DFT results

Q: What does DD-PBE0 on HSE06 geometries give for a substitutional S atom next to a substitutional S atom in diamond cubic silicon (Fd-3m, cubic) (charge +1, spin 1/2, about D3d symmetry, nucleus: Si with 4 Si at 2.35 to 2.36 Å, 4.47 Å from the atom with the most spin, mean of 6 alike) (remark: probably depends on the cell's size; sensitive to the k-mesh; rough, as it's sensitive to the k-mesh; the isotropic part lacks core polarization)?
A: The isotropic HFCC of ²⁹Si is -9.08 MHz and the ²⁹Si dipolar hyperfine coupling T (A∥ = a_iso + 2T) is 0.04 MHz.

Task: estimate the DD-PBE0 on HSE06 geometries result for a Si-on-N antisite next to a C-for-N substitution in β-silicon nitride (charge +1, spin 1/2, on the N site with 3 Si at a mean 1.73 Å and the N site with 3 Si at a mean 1.73 Å, about C1 symmetry, nucleus: Si with 3 N at 1.69 to 1.70 Å and 1 Si at 2.32 Å, 2.32 Å from the atom with the most spin) (remark: this charge is never the stable one; the isotropic part lacks core polarization).
Answer: isotropic HFCC of ²⁹Si -97.7 MHz and ²⁹Si dipolar hyperfine coupling T (A∥ = a_iso + 2T) -22.8 MHz

Q: What does DD-PBE0 on HSE06 geometries give for a B-for-Si substitution next to an Al-for-Si substitution in 4H-silicon carbide (P63mc, hexagonal) (4H polytype, charge -1, spin 1/2, on the hexagonal site of Si and the quasi-cubic site of Si, about Cs symmetry, nucleus: Si with 4 C at 1.86 to 1.89 Å, 1.86 Å from the atom with the most spin) (remark: the isotropic part lacks core polarization)?
A: The isotropic HFCC of ²⁹Si is 24.1 MHz and the ²⁹Si dipolar hyperfine coupling T (A∥ = a_iso + 2T) is 0.53 MHz.

Task: estimate the HSE result for a Li interstitial defect next to a Mg-for-Si substitution in alpha-quartz silicon dioxide (P3221, trigonal) (charge +1, spin 1, about C2 symmetry, nucleus: Si with 4 O at 1.60 to 1.64 Å, 3.3 Å from the atom with the most spin, mean of 2 alike) (remark: the ground state is unsure; the isotropic part lacks core polarization).
Answer: isotropic HFCC of ²⁹Si 0.60 MHz and ²⁹Si dipolar hyperfine coupling T (A∥ = a_iso + 2T) -0.26 MHz